Calculated properties

With MACE-MPA-0 (machine-learned potential), we obtain for Li2LaSn (Fm-3m, #225) a compression modulus of 52 GPa.
Calculations on ordered Ga0.5Al0.5P (P-4m2, #115) with GFN1-xTB (tight binding) yield a compression modulus of 69 GPa.
Calculations on HfCoSi (F-43m, #216) with PBEsol yield a compression modulus of 166 GPa.
Calculations on hexagonal GaP with PBE yield a compression modulus of 76 GPa. In the lab, GaP (zincblende, F-43m) shows a bulk modulus of 88.7 GPa.
Calculations on full-Heusler AlTaFe2 (Fm-3m, #225) with r2SCAN yield a compression modulus of 240 GPa.
Calculations on Li2GeMoO6 (R-3, #148) with PBEsol yield a compression modulus of 162 GPa.
With PET-OMat-S (machine-learned potential), we obtain for ordered Mg0.2Cd0.2Zn0.6Se (R3m, #160) a compression modulus of 50 GPa.
Calculations on Y2OSe2 (Pnma, #62) with MACE-MPA-0+D3(BJ) (machine-learned potential) yield a compression modulus of 67 GPa.
With PBE, we obtain for LuIn2GaO6 (P-6m2, #187) a compression modulus of 148 GPa.
With SevenNet-l3i5 (machine-learned potential), we obtain for AlNbO4 (Cmmm, #65) a compression modulus of 203 GPa.
Calculations on Na3Cl2Br (P-6m2, #187) with PBEsol yield a compression modulus of 24 GPa.
Calculations on InB3Al2N6 (Cm, #8) with PET-MAD-S 1.6 (machine-learned potential) yield a compression modulus of 204 GPa.